Simulation summary

Formula  Symmetry  Method  Remark  μ_h along c (tetragonal, trigonal or hexagonal) [cm² V⁻¹ s⁻¹]
Ba2OTe  P4/nmm, tetragonal  PBEsol, with HSE06's band energies  not converged  8